First-principles data

* indium monophosphide (InP) (space group F-43m, cubic), ordered substitutional alloy with Mn occupying 1/8 of the In sites, charge-neutral In<sub>7</sub>MnP<sub>8</sub> cell with F-43m symmetry, under [111] uniaxial tensile stress, remaining stresses zero: DFT (r2SCAN) shortest Mn-P distance (among the unstrained crystal's neighbours, at the highest stress) 2.47 Å, longest Mn-P distance (among the unstrained crystal's neighbours, at the highest stress) 2.86 Å, shortest In-P distance (among the unstrained crystal's neighbours, at the highest stress) 2.56 Å, longest In-P distance (among the unstrained crystal's neighbours, at the highest stress) 2.93 Å